DFT results

| Formula | Symmetry | System | Theory | Remark | Result | experimental value |
|---|---|---|---|---|---|---|
| Ga5P2As2Sb | Imm2 | - | AM05 | doubtful: it includes the strain energy of another functional's geometry | ΔHf -0.29 eV/atom | - |
| Na3LiH4Se4 | P1 | - | HSE06 | - | computed VBM–CBM gap 3.69 eV | - |
| YRh2NiB | P4/mmm | +2% uniaxial strain along [100], other dimensions held | PBEsol | - | lowest ω_opt(Γ) (< 0 if imaginary) 77.32 1/cm | - |
| Hg2Zn2S3Se | R3m | - | PBEsol | - | mean atomic volume 23.0 Å³ per atom | - |
| WNb4 | C2/m | - | PBEsol | - | mean atomic volume 17.1 Å³ per atom | - |
| LiNaMoSe4 | I-4 | - | LDA | doubtful: it relaxed to a cell whose proportions differ from the given one's by over 8%; without LO-TO splitting | highest optical phonon frequency at Γ 366 1/cm | - |
| ordered Na1.5Li0.5Se | P-4m2 | - | PBEsol | - | ε(0) 8.6 | - |
| Mo2Al | I4/mmm | - | PET-MAD-S 1.6 (machine-learned potential) | without LO-TO splitting | highest optical phonon frequency at Γ 319 1/cm | - |
| MnSn2 (manganese distannide) | P4/mmm | - | PBEsol | not the ground state | average DOS within approximately ±0.2 eV of the Fermi level 0.706 states/eV per atom; Fermi-surface average of vF 4.970 10⁵ m/s; spin polarisation in the vicinity of the Fermi level -9.42 %; largest atomic spin magnetic moment 2.979 μ_B | MnSn2 (I4/mcm): ordered moment 2.33 μB (for Mn) |
| Cs2AuAs | Cmcm | - | LDA | - | lowest ω_opt(Γ) (< 0 if imaginary) 41.59 1/cm | - |
| Pt3SeS3Te2 | P3m1 | (0001)-plane biaxial strain: +1.2% | rVV10 | - | average DOS within approximately ±0.2 eV of the Fermi level 0.423 states/eV per atom; E_strained − E_unstrained 2.999 meV atom⁻¹; mean biaxial stress (tension positive) 1.819 GPa | - |
| Zr4FeNi | P4/mmm | - | r²SCAN | - | lowest ω_opt(Γ) (< 0 if imaginary) 46.06 1/cm | - |